According to HSE06, the (Al$_{\mathrm{Hf}}$–H$_{\mathrm{i}}$) defect complex in ordered Hf$_{0.5}$Zr$_{0.5}$O$_{2}$ (space group Pc) (polar orthorhombic phase, Hf and Zr in alternate (001) planes, charge -1, spin 1/2, about C1 symmetry, nucleus: Zr with 7 O at 2.07 to 2.25 Å, 3.54 Å from the atom with the most spin) (remark: hardly checked against measurements for such a metal; this charge is never the stable one; much of the isotropic part may be the PAW potential's error; the isotropic part is numerically unsure by about 3 MHz; the orbital term is left out, and may be large; the isotropic part lacks core polarization) has a ⁹¹Zr hyperfine interaction tensor eigenvalue closest to zero of -12.0 MHz, a ⁹¹Zr principal hyperfine coupling constant of intermediate magnitude of -15.3 MHz and a largest-magnitude principal value of the ⁹¹Zr hyperfine tensor of -16.1 MHz.
At the r²SCAN+rVV10 level, a 5-atom Al cluster on bare TiC(100) (lowest form found, unreacted with the surface) (remark: this method missed its lab check; a larger cell may hold a lower, longer shape) shows an island binding energy per atom with respect to well-separated adatoms (> 0 if bound) of 0.84 eV, a detachment energy of one atom to an isolated adatom of 0.66 eV, an E$_{form}$ per atom (vs. bulk metal) of 0.02 eV, an average binding energy per atom of the supported cluster, free-atom reference (positive = bound) of 3.71 eV and a ΔE of fission into supported clusters of size 3 and 2 of 2.22 eV.